Computed values

1. vacant O site near the interface of SiO2 on the (001) surface of Si0.5Ge0.5 strained to Si, 5.7 Å into the amorphous SiO2 from interface 1, total charge 0, reaction: Si-Si + H2 → Si-H + H-Si: r²SCAN+rVV10 (remark: one path at one site in one model; the reactants have a lower arrangement; not checked against measurements) forward barrier height 1.68 eV, ΔE = E_final − E_initial -1.68 eV
2. O dangling bond (backed by one Al and one H) near the interface of amorphous Al2O3 on monolayer WSe2, 0.9 Å into the amorphous Al2O3 from interface 2, total charge 0, reaction: O-H → bare O + H on a nearby anion: HSE06+D3(BJ) (remark: one path at one site in one model; not checked against measurements) forward barrier height 0.96 eV, reverse activation energy 0.13 eV, ΔE = E_final − E_initial 0.83 eV
3. Ga2In≡As• dangling-bond center near the Al2O3/In0.5Ga0.5As(110) interface, 1.0 Å into the In0.5Ga0.5As from interface 1, the upper (110) face of In0.5Ga0.5As against Al2O3, total charge 0, reaction: among the atoms of As• + HCl, a step that breaks As-Ga, Al-O, Al-O, Al-O, Al-Cl and O-H and forms As-Cl, Ga-O, Al-O, Al-H, O-Al, Al-O and Al-H: RPBE (remark: one path at one site in one model; a more direct path may be much lower; may include a change elsewhere in the stack; the reactants have a lower arrangement; not checked against measurements) forward barrier height 1.76 eV
4. V_O near the interfaces of SiO2 on polar-terminated GaN, 6.1 Å into the amorphous SiO2 from interface 1, the Ga face, (0001), of GaN against SiO2, total charge 0, reaction: Si-Si + H2 → Si-H + H-Si: RPBE (remark: one path at one site in one model; may include a change elsewhere in the stack; not checked against measurements) forward barrier height 2.15 eV, reverse activation energy 3.83 eV, ΔE = E_final − E_initial -1.68 eV
5. a regular Si-O bond near the interface of SiO2 on the polar faces of 4H-SiC (model 4), 1.4 Å into the amorphous SiO2 from interface 1, the Si face, (0001), of 4H-SiC against SiO2, total charge 0, reaction: Si-O + H2 → Si-H + H-O: r²SCAN (remark: one path at one site in one model; not checked against measurements) forward barrier height 2.32 eV, reverse activation energy 0.90 eV, ΔE = E_final − E_initial 1.42 eV
6. oxygen vacancy (V_O) in the vicinity of the Al2O3/Al0.25Ga0.75N(0001) interface, 2.7 Å into the amorphous Al2O3 from interface 1, the Ga face, (0001), of Al0.25Ga0.75N against Al2O3, total charge +2, reaction: H in the O vacancy + H on a nearby anion → the vacancy + H2: r²SCAN (remark: one path at one site in one model; not checked against measurements) forward barrier height 1.09 eV
7. a Si dangling bond (backed by two Si and one O) near the interface of Al2O3 on Si(001), 0.6 Å into the Si from interface 2, the lower (001) face of Si against Al2O3, total charge 0, reaction: Si-F + H2O → Si-OH + HF: HSE06 (remark: one path at one site in one model; an end point may not be fully relaxed; not checked against measurements) forward barrier height 1.97 eV
8. gallium dangling bond back-bonded to three nitrogen atoms near the interface of Al2SiO5 with the (0001) surface of GaN, 0.9 Å into the GaN from interface 1, the Ga face, (0001), of GaN against Al2SiO5, total charge 0, reaction: Ga-H + H′2 → Ga-H′ + HH′: r²SCAN+rVV10 (remark: one path at one site in one model; not checked against measurements) forward barrier height 0.93 eV, reverse activation energy 0.66 eV, ΔE = E_final − E_initial 0.27 eV